First-principles data

Ge vacancy near the SiO<sub>2</sub>/Si<sub>0.75</sub>Ge<sub>0.25</sub>(110) interface (Si<sub>0.75</sub>Ge<sub>0.25</sub> strained to Si), 4.8 Å from interface 1 on the Si<sub>0.75</sub>Ge<sub>0.25</sub> side, at a site with 1 Ge and 3 Si nearest neighbours / r²SCAN (remark: one site in one model; one charge is only metastable; a nearby site is lower; a lower state of another sort isn't counted; the same calculation in HSE06 missed its lab check) / transition level above valence band of Si0.75Ge0.25 (+1/0) -0.38 eV